First-principles data

| compound | symmetry | case | theory | remark | result |
|---|---|---|---|---|---|
| tetragonal yttrium silver sulfide (YAgS2) | P-421m, tetragonal | - | PET-MAD-S 1.6 (machine-learned potential) | - | stiffness matrix element C44 30.98 GPa; Poisson's ratio νH in the Hill approximation 0.297; longitudinal sound velocity vl (polycrystalline) 4.816 km s⁻¹; transverse elastic wave velocity in the polycrystal 2.589 km s⁻¹; Debye temperature ΘD from the average sound velocity 307.5 K |
| tetragonal Mg3Sc4Ir intermetallic | P4/mmm, tetragonal | - | r2SCAN+rVV10 | doubtful | magnetization M 0.05 μB/atom |
| CoPtSi4 | P4/mmm | at 6 GPa | BLYP | - | DOS near EF (about ±0.2 eV) 0.231 states/eV per atom |
| tetragonal SrMoO4 | - | (100) in-plane biaxial strain of +4.5%, no out-of-plane cell relaxation | DD-RSH-CAM | - | theoretical direct gap Eg,dir 7.223 eV |
| Ta2Si | I4/mcm | -2.4% biaxial strain in the (110) plane | PET-OMAD-S (machine-learned potential) | - | minimum optical phonon frequency ω_min at the Γ point (imaginary modes negative) 102.5 cm-1 |
| Fe2CoNi3 | P2/m | - | DFT-HSE06 | doubtful: the cell isn't fully relaxed | volume 11.5 Å³/atom |
| tetragonal indium aluminum arsenide (In2Al3As5) | I-4m2, tetragonal | 1 GPa | DFT-PBEsol | - | minimum optical phonon frequency ω_min at the Γ point (imaginary modes negative) 46.04 cm-1 |
| orthorhombic Ba2MgInZn2Ga4 | C222, orthorhombic | (001) in-plane biaxial strain of -1.5%, no out-of-plane cell relaxation | DFT-r2SCAN | - | theoretical E_gap 0.00 eV |
| tetragonal barium scandium fluoride (BaScF5) | P4/mmm, tetragonal | lattice parameters set to BaYF5 values | DFT-HSE06 | - | theoretical direct gap Eg,dir 6.778 eV |
| orthorhombic Ni5Al intermetallic | Cmmm, orthorhombic | -3% uniaxial strain parallel to [001] | MACE-MPA-0 (machine-learned potential) | without LO-TO splitting | highest-frequency Γ mode without LO–TO splitting 312 cm-1 |
| monoclinic gallium iodide (GaI) | C2/m, monoclinic | - | DFT (LDA) | - | volume 34.6 Å³/atom |
| rhombohedral SnSi7C8 | R3m, rhombohedral | - | DFT-r2SCAN | - | minimum optical phonon frequency ω_min at the Γ point (imaginary modes negative) 80.72 cm-1; lattice thermal conductivity at 300 K, averaged over x, y and z 155.3 W/m·K; basal-plane (⊥ c) lattice thermal conductivity at T = 300 K 203.5 W/m·K; lattice thermal conductivity in the c direction at 300 K 58.86 W/m·K; orientation-averaged phonon thermal conductivity at 300 K for isotopically pure material 190.2 W/m·K |
| cubic TiPdCuGa intermetallic | F-43m, cubic | - | DFT-r2SCAN | - | theoretical E_gap 0.00 eV |
| Ca2NH | P-3m1 | - | B3PW91 | - | theoretical E_gap 3.05 eV |
| rhombohedral Cu3VS3Se | R3m, rhombohedral | - | DFT-HSE06 | - | theoretical direct gap Eg,dir 2.307 eV |
| tetragonal TiTaCu intermetallic | P4/nmm, tetragonal | - | EAM (force field) | - | volume 16.2 Å³/atom |